DFT results

- orthorhombic Sc₂Ga₂InN₅ (space group Immm, orthorhombic): PBEsol (remark: doubtful: the cell and its end members may not have kept one structure) energy of mixing from Sc4InN5 and Ga4InN5 in the Immm structure 34.89 meV/atom